Simulation summary

At the r2SCAN meta-GGA level, NiCu₅ [C2/m, no. 12] shows a CIE 1976 lightness of 84, a CIE 1976 a* coordinate of 0.00, a b* of 5 and a colour coordinate C* (CIELAB) of 5.
At the r2SCAN meta-GGA level, Pr₂Ni₂Cd [P4/mbm, no. 127] shows a ⟨q_Bader⟩(Pr) of 1.30 e, a ⟨q_Bader⟩(Ni) of -0.98 e and a ⟨q_Bader⟩(Cd) of -0.63 e.
At the r2SCAN meta-GGA level, LaPt₂Au₃ [Imm2, no. 44] shows an interband contribution to ε2 at 0.5 eV of 19, an interband contribution to ε2 at 0.75 eV of 23, an interband contribution to ε2 at 1 eV of 28, an interband contribution to ε2 at 1.25 eV of 41, an interband contribution to ε2 at 1.5 eV of 38 and an interband contribution to ε2 at 2 eV of 23.
According to r2SCAN+rVV10, C₆H₁₀FNO₄ [P1̄, no. 2] has a formation energy of -0.6 eV per atom.